First-principles data

α-cristobalite SiO2(101) with 4.9 single silanols per nm², O atom (in a molecule with no bond to the surface; bonded to C and Hf; accepting an H bond from O) of intact adsorbed Hf(MeCp)2Me(OMe), coverage 0.61 per nm²
functional: r2SCAN+rVV10
length of the O–C bond: 1.42 angstrom
length of the O–Hf bond: 2.01 angstrom
hydrogen-bond distance to the H of the donor O–H group: 1.59 angstrom
height above the topmost non-hydrogen atom of the adsorbate-free surface: 2.0 angstrom

adsorbate-free Mo (110) facet, O atom (bonded to C, and to 2 Mo of the surface) of intact adsorbed MeCHO, coverage 0.89 per nm²
functional: r2SCAN+rVV10
length of the O–C bond: 1.43 angstrom
shortest O(adsorbate)–Mo(surface) bond length: 2.08 angstrom
longest O–Mo bond length to the surface: 2.19 angstrom
height above the topmost non-hydrogen atom of the adsorbate-free surface: 1.7 angstrom

hydroxylated monoclinic ZrO₂(-111) surface (4.5 bridging OH/nm²), O atom (in C5HF6O2; bonded to C, and to Zr of the surface; one of 2 alike) of reacted hexafluoroacetylacetone (enol) (split into C5HF6O2 (on Zr) and H (on O)), coverage 0.75 per nm²
functional: r2SCAN+rVV10
remark: other products may be lower
length of the O–C bond: 1.24 angstrom
O–Zr bond length to the surface: 2.39 angstrom
height above the topmost non-hydrogen atom of the adsorbate-free surface: 0.8 angstrom

clean Ge(100)-p(2×2) surface with asymmetric dimers, O atom (bonded to C, and to Ge of the surface; accepting an H bond from O) of intact adsorbed acetylacetone (enol), coverage 0.78 per nm²
functional: r2SCAN+rVV10
length of the O–C bond: 1.36 angstrom
O–Ge bond length to the surface: 1.87 angstrom
hydrogen-bond distance to the H of the donor O–H group: 2.09 angstrom
height above the topmost non-hydrogen atom of the adsorbate-free surface: 1.3 angstrom

amorphous InGaZnO₄ with 6.9 OH groups/nm², O atom (in CH3O; bonded to C, and to Ga of the surface; accepting an H bond from O) of reacted MeOH (split into CH3O (on Ga) and H (on O)), coverage 0.86 per nm²
functional: r2SCAN+rVV10
remark: one small patch, and a learned potential made the glass; the surface is metastable, as it has a lower form; other products may be lower
length of the O–C bond: 1.41 angstrom
O–Ga bond length to the surface: 1.84 angstrom
hydrogen-bond distance to the H of the donor O–H group: 1.76 angstrom
height above the topmost non-hydrogen atom of the adsorbate-free surface: 0.6 angstrom

bare W(110), O atom (in CO; bonded to C) of reacted CoCp(CO)2 (split into C6H5CoO (on W) and CO (on W)), coverage 0.88 per nm²
functional: r2SCAN+rVV10
remark: other products may be lower
length of the O–C bond: 1.17 angstrom
height above the topmost non-hydrogen atom of the adsorbate-free surface: 2.9 angstrom

hydroxylated α-Al2O3(0001), with 15.3 bridging OH per nm², O atom (in C8H8O2Ru; bonded to C; one of 2 alike) of the adsorbed product of the step Ru(chd)(CO)3 → Ru(chd)(CO)2* + CO (chd = 1,3-cyclohexadiene), coverage 0.73 per nm²
functional: r2SCAN+rVV10
remark: the product may have lower forms
length of the O–C bond: 1.16 angstrom
height above the topmost non-hydrogen atom of the adsorbate-free surface: 2.8 angstrom

(2×2)-O/Ru(0001) (0.25 ML, hcp hollow), O atom (bonded to C, and to Ru of the surface) of intact adsorbed CF3COOH, coverage 0.99 per nm²
functional: r2SCAN+rVV10
length of the O–C bond: 1.23 angstrom
O–Ru bond length to the surface: 2.15 angstrom
height above the topmost non-hydrogen atom of the adsorbate-free surface: 0.9 angstrom

adsorbate-free CoSi₂(111) cut to expose an intact Si-Co-Si sandwich layer, O atom (bonded to C) of intact adsorbed CO, coverage 0.91 per nm²
functional: r2SCAN+rVV10
length of the O–C bond: 1.15 angstrom
height above the topmost non-hydrogen atom of the adsorbate-free surface: 2.6 angstrom

amorphous HfO2 with 6.7 OH per nm², O atom (bonded to C, and to Hf of the surface) of intact adsorbed CF3COOH, coverage 0.84 per nm²
functional: r2SCAN+rVV10
remark: one small patch, and a learned potential made the glass; at best metastable, as a reacted form is lower; a bond of the surface opens
length of the O–C bond: 1.31 angstrom
O–Hf bond length to the surface: 2.18 angstrom
height above the topmost non-hydrogen atom of the adsorbate-free surface: -0.5 angstrom

β-silicon nitride (P6₃/m), pair made of a carbon dopant on a nitrogen site and oxygen at an interstitial site, charge 0, Cs symmetry
functional: RPBE at r2SCAN's lattice
O–C bond length at the defect: 1.384 angstrom

(2×2) phase of fcc-site O on Ir(111) at 1/4 ML coverage, O atom (in CO; bonded to C) of reacted Mo(CO)6 (split into C5MoO5 (on Ir and O) and CO (on Ir)), coverage 0.98 per nm²
functional: r2SCAN+rVV10
remark: other products may be lower
length of the O–C bond: 1.18 angstrom
height above the topmost non-hydrogen atom of the adsorbate-free surface: 1.5 angstrom

clean Si(100)-p(2×2) surface with asymmetric dimers, O atom (bonded to C, and to Si of the surface) of intact adsorbed acetic acid, coverage 0.85 per nm²
functional: r2SCAN+rVV10
length of the O–C bond: 1.44 angstrom
O–Si bond length to the surface: 1.70 angstrom
height above the topmost non-hydrogen atom of the adsorbate-free surface: 1.3 angstrom

gaseous tricarbonyl(1,3-cyclohexadiene)ruthenium (Ru(chd)(CO)3), O atom (bonded to C; one of 3 alike), isolated molecule
functional: r2SCAN+rVV10
length of the O–C bond: 1.15 angstrom

bare MgO(100), O atom (in CHO2; bonded to C, and to Mg of the surface; accepting an H bond from O; one of 2 alike) of reacted HCOOH (split into CHO2 (on Mg) and H (on O)), coverage 0.71 per nm²
functional: r2SCAN+rVV10
remark: other products may be lower
length of the O–C bond: 1.25 angstrom
O–Mg bond length to the surface: 2.08 angstrom
hydrogen-bond distance to the H of the donor O–H group: 2.24 angstrom
height above the topmost non-hydrogen atom of the adsorbate-free surface: 2.2 angstrom

bare Pt(111), O atom (in CO; bonded to C) of the adsorbed product of the step Ru(dmbd)(CO)3 → Ru(dmbd)(CO)2* + CO* (dmbd = 2,3-dimethylbutadiene), coverage 0.94 per nm²
functional: r2SCAN+rVV10
remark: the program warned about the relaxation's electronic state; the product may have lower forms
length of the O–C bond: 1.19 angstrom
height above the topmost non-hydrogen atom of the adsorbate-free surface: 2.6 angstrom

gaseous tetrakis(tert-butoxo)tin (Sn(OtBu)4), O atom (bonded to C and Sn; one of 4 alike), isolated molecule
functional: r2SCAN+rVV10
length of the O–C bond: 1.44 angstrom
length of the O–Sn bond: 1.96 angstrom

bare RuAl (110) substrate, O atom (bonded to C and Al, and to Al of the surface) of intact adsorbed AlMe2(OiPr), coverage 1.00 per nm²
functional: r2SCAN+rVV10
remark: at best metastable, as a reacted form is lower
length of the O–C bond: 1.43 angstrom
length of the O–Al bond: 1.84 angstrom
O–Al bond length to the surface: 1.93 angstrom
height above the topmost non-hydrogen atom of the adsorbate-free surface: 2.1 angstrom

gaseous diethyl ether (Et2O), O atom (bonded to 2 C), isolated molecule
functional: r2SCAN+rVV10
length of the O–C bond: 1.41 angstrom

clean C54-TiSi₂(001), O atom (in CO; bonded to C) of reacted CoCp(CO)2 (split into C5H5Co (on Si and Ti), CO (on Ti) and CO (on Si and Ti)), coverage 0.64 per nm²
functional: r2SCAN+rVV10
remark: the thin slab distorts; the surface is metastable, as it has a lower form; other products may be lower
length of the O–C bond: 1.15 angstrom
height above the topmost non-hydrogen atom of the adsorbate-free surface: 3.1 angstrom

gaseous tris(acetylacetonato)gallium (Ga(acac)3), O atom (bonded to C and Ga; one of 6 alike), isolated molecule
functional: r2SCAN+rVV10
length of the O–C bond: 1.27 angstrom
length of the O–Ga bond: 1.95 angstrom

bare NiAl (110) substrate, O atom (bonded to C) of intact adsorbed CO, coverage 1.08 per nm²
functional: r2SCAN+rVV10
length of the O–C bond: 1.15 angstrom
height above the topmost non-hydrogen atom of the adsorbate-free surface: 2.9 angstrom

gaseous pivalic acid (tBuCOOH), O atom (bonded to C), isolated molecule
functional: r2SCAN+rVV10
length of the O–C bond: 1.20 angstrom

adsorbate-free Rh (111) facet, O atom (bonded to C, and to Rh of the surface) of intact adsorbed CF3COOH, coverage 1.01 per nm²
functional: r2SCAN+rVV10
length of the O–C bond: 1.32 angstrom
O–Rh bond length to the surface: 2.05 angstrom
height above the topmost non-hydrogen atom of the adsorbate-free surface: 2.0 angstrom

4H-silicon carbide (P6₃mc), pair made of fluorine at an interstitial site and oxygen at an interstitial site, 4H polytype, charge -1, Cs symmetry
functional: HSE06 at r2SCAN's lattice
O–C bond length at the defect: 1.418 angstrom
defect bond length d_F-Si (shortest): 1.853 angstrom

gaseous acetone, O atom (bonded to C), isolated molecule
functional: r2SCAN+rVV10
length of the O–C bond: 1.21 angstrom

adsorbate-free Cu (111) facet, O atom (bonded to C; one of 4 alike) of intact adsorbed W(CO)6, coverage 1.14 per nm²
functional: r2SCAN+rVV10
remark: at best metastable, as a reacted form is lower
length of the O–C bond: 1.14 angstrom
height above the topmost non-hydrogen atom of the adsorbate-free surface: 5.2 angstrom